Q: What does r2SCAN give for substitutional gold on the mercury site in BeCdHgSe3 (space group P3m1) (1 out of 4)?
A: The lattice constant a is 4.043 Å, the lattice constant c is 10.39 Å, the mean distance from the doped site to its 4 nearest neighbours is 2.572 Å and the change in volume per atom is -1.716 %.

Task: estimate the PBE result for InGaNSb (space group R3m).
Answer: lattice constant a 3.941 Å and lattice constant c 20.05 Å

Q: What does LDA give for Zr6CN5 (space group C2/m)?
A: The lattice constant a is 10.68 Å, the lattice constant b is 3.221 Å, the lattice constant c is 9.090 Å, the density is 7.389 g/cm³, the mean distance to the nearest neighbour is 2.264 Å and the β of the conventional cell is 115.2 °.

Q: What does PBEsol give for Y2Sc2AlN5 (space group R-3m)?
A: The lattice constant a is 3.233 Å and the lattice constant c is 39.23 Å.

Q: What does PBEsol give for substitutional sodium on the copper site in CuFe2O4 (space group I41/amd) (1 out of 4)?
A: The lattice constant a is 5.713 Å, the lattice constant c is 8.174 Å, the mean distance from the doped site to its 4 nearest neighbours is 2.080 Å and the change in volume per atom is 2.122 %.

Q: What does r2SCAN give for substitutional selenium on the carbon site (site 3 of 3) in Ti8C5 (space group R-3m) (1 out of 10)?
A: The lattice constant a is 6.187 Å, the lattice constant c is 15.56 Å, the mean distance from the doped site to its 6 nearest neighbours is 2.458 Å and the change in volume per atom is 6.727 %.

Task: estimate the r2SCAN+D3(BJ) result for substitutional sulfur on the iodine site in BiSeI (space group Pnma) (1 out of 8).
Answer: lattice constant a 8.792 Å, lattice constant b 4.216 Å, lattice constant c 10.60 Å, mean distance from the doped site to its 2 nearest neighbours 2.786 Å and change in volume per atom -1.446 %

Task: estimate the PBEsol result for substitutional germanium on the aluminum site in GaAlO3 (space group R32) (1 out of 8).
Answer: lattice constant a 4.925 Å, lattice constant c 13.31 Å, mean distance from the doped site to its 6 nearest neighbours 2.039 Å and change in volume per atom 2.070 %